Q: What does LAK with a full core hole on r2SCAN geometries give for an O atom (neighbours Ga at 1.86 Å (which has 5 O), Ga at 1.88 Å (4 O), In at 2.31 Å (4 O), In at 2.42 Å (6 O); 3.77 Å from the defect) at an O vacancy (charge 0; the missing O was bonded to 3 In and 1 Zn; nearest metals In at 1.7 Å, Zn at 1.7 Å, In at 2.3 Å, In at 2.6 Å and Ga at 3.6 Å) in amorphous InGaZnO4 (remark: such values missed their lab check; a learned potential made the glass)?
A: The shift of the onset of the O K-edge absorption (relative to the same atom without the defect) is -0.05 eV and the shift of the centroid of the O K-edge absorption (relative to the same atom without the defect) is -0.11 eV.